Calculated properties

With r²SCAN shifted to the HSE06 gap, we obtain for NaSrRuO4 (I4mm) a refractive index at 589 nm (across c) of 2.92 and a refractive index at 589 nm (along c) of 2.57.
With r²SCAN+rVV10 shifted to the HSE06 gap, we obtain for Tl2ScPuSe4 (P2/m) a refractive index at 589 nm (along b) of 2.50, a refractive index at 589 nm (at 6° from c) of 3.05 and a refractive index at 589 nm (nearly perpendicular to the bc plane) of 3.18.
Calculations on Ca2MnSnCl8 (P2/m) with r²SCAN+U+rVV10 shifted to the HSE06 gap yield a refractive index at 589 nm (at 39° from a) of 1.87, a refractive index at 589 nm (at 38° from c) of 1.90 and a refractive index at 589 nm (along b) of 1.94.
Calculations on Sr2EuTe3 (P-3m1) with r²SCAN+rVV10 shifted to the HSE06 gap yield a refractive index at 589 nm (across c) of 2.40 and a refractive index at 589 nm (along c) of 2.43.
With r²SCAN+rVV10 shifted to the HSE06 gap, we obtain for CsNa5Sb2 (Immm) a refractive index at 589 nm (along a) of 3.18, a refractive index at 589 nm (along b) of 2.87 and a refractive index at 589 nm (along c) of 3.16.
With r²SCAN+rVV10 shifted to the HSE06 gap, we obtain for SrSe4Br6 (P-1) a refractive index at 589 nm (at 28° from a) of 2.70, a refractive index at 589 nm (at 26° from b) of 3.01 and a refractive index at 589 nm (at 12° from c) of 3.16.
With r²SCAN+rVV10 shifted to the HSE06 gap, we obtain for MnAs2Se4 (C2/m) a refractive index at 589 nm (at 37° from c) of 4.27, a refractive index at 589 nm (at 11° from a) of 4.69 and a refractive index at 589 nm (along b) of 5.25.
Calculations on CdCl2-type cobaltous chloride (R-3m) with r²SCAN+U+rVV10 shifted to the HSE06 gap yield a refractive index at 589 nm (across c) of 1.94 and a refractive index at 589 nm (along c) of 1.87. As measured, CoCl2 (R-3m) has a refractive index of 1.51 (at 630 nm).
Calculations on Ca2SnGeTe4 (P2/m) with r²SCAN+rVV10 shifted to the HSE06 gap yield a refractive index at 589 nm (nearly perpendicular to the ab plane) of 3.99, a refractive index at 589 nm (along b) of 4.47 and a refractive index at 589 nm (at 5° from a) of 4.56.
Calculations on C19H16N4S (P-1) with r²SCAN+rVV10 shifted to the HSE06 gap yield a refractive index at 589 nm (at 38° from a) of 1.65, a refractive index at 589 nm (at 31° from b) of 2.24 and a refractive index at 589 nm (at 53° from c) of 3.40.
With r²SCAN shifted to the HSE06 gap, we obtain for Cu2S2O7 (C2/c) a refractive index at 589 nm (along b) of 1.73, a refractive index at 589 nm (perpendicular to the ab plane) of 1.73 and a refractive index at 589 nm (along a) of 1.75.
With r²SCAN+rVV10 shifted to the HSE06 gap, we obtain for Cs3Rb3CaCl8 (R-3m) a refractive index at 589 nm (across c) of 1.55 and a refractive index at 589 nm (along c) of 1.56.